Calculated properties

Within r²SCAN+rVV10, Mo(CO)6 adsorbed on a full inhibitor layer of benzotriazole (bound by benzotriazole → C6H5N3*; 2.0 per nm²) on clean W(110) (surface cell area 1.48 nm²) is found to have a shortest distance from the molecule's O to the surface's W of 2.21 Å, a height of the precursor's Mo above the undisturbed layer's top heavy atom of 1.5 Å and a net Bader charge of the adsorbed molecule of -0.28 e.